Simulation summary

MgCdZnO3 [P3m1, no. 156] / PET-MAD-S 1.6 (machine-learned potential) / incompressibility: 121 GPa
ordered In0.5Al0.5BN2 [Pm, no. 6] / DFT-HSE06 / calculated min. direct gap: 3.498 eV
NbAg2 [P6/mmm, no. 191], P = 12 GPa / MS0 / DOS near E_F (about ±0.2 eV): 0.264 states/eV per atom / Fermi-surface average of v_F: 6.080 10⁵ m/s
ZnLaYAl [F-43m, no. 216] / DFT-HSE06 / DOS near E_F (about ±0.2 eV): 0.515 states/eV per atom / Fermi-surface average of v_F: 4.390 10⁵ m/s / G_VRH: 39.09 GPa / E_VRH: 95.31 GPa / c11: 87.77 GPa / c12: 40.96 GPa
CaO3 [Aea2, no. 41] / r²SCAN+D3(BJ) (remark: doubtful: it includes the strain energy of another functional's geometry) / E_f: -1.6 eV/atom
orthorhombic BeSiN2 [Pna21, no. 33], (001) in-plane biaxial strain of -1.6% / PET-OMat-S (machine-learned potential) / E(ε) − E(0): 8.271 meV per atom / direction-averaged in-plane stress σ_ip (positive for tension): -9.982 GPa
Sn2PbSiO8 [C2/m, no. 12] / DFT (LDA) / conduction-band effective mass: 0.20 m_e
Zr4CN3 [Pmmm, no. 47] / HISS / DOS near E_F (about ±0.2 eV): 0.249 states/eV per atom
zircon-type LuVO4 [I41/amd], +2.4% biaxial strain in the (001) plane / DFT-PBEsol / E(ε) − E(0): 11.19 meV per atom / direction-averaged in-plane stress σ_ip (positive for tension): 5.584 GPa
Ga4SeS5 [Cm] / HSE06+D3(BJ) / calculated VBM–CBM gap: 2.4 eV
TaRu3 [P63/mmc, no. 194] / DFT-HSE06 / volume per atom: 14 A^3/atom
Zr2C [Fd-3m, no. 227], at the lattice parameters of Ti2C / DFT-PBEsol / electron-phonon interaction constant lambda: 0.309 / electron MFP at 300 K: 6.927 nm